At the r2SCAN meta-GGA level, the (001) surface of alpha-Na2PtO3 (C2/c) shows a surface formation energy of 1.1 J m⁻².